Calculated properties

initially clean Ru(0001) with 4.0 O atoms added per nm², recoil ejection of Ru from the surface, kick along the outward normal to the Ru atom, which has 9 Ru-Ru and 1 Ru-O bonds to the surface and lies 1.13 Å below the highest atom, 0.76 nm² cell at 0 K
functional: r2SCAN molecular dynamics
remark: not checked against measurements
outward kinetic energy left to the Ru once it has escaped (estimated after a recoil of 9.804 eV): 0.49 eV
outward kinetic energy left to the Ru once it has escaped (estimated after a recoil of 12.45 eV): 3.21 eV